Calculated properties

Q: What does DFT-PBE give for orthorhombic Sc2NiB6 in Pmma, no. 51?
A: The formation energy is -0.64 eV per atom.

Q: What does r2SCAN+D3 give for monoclinic MgF2·3H2O in C2/m, no. 12?
A: The formation energy is -1.73 eV per atom.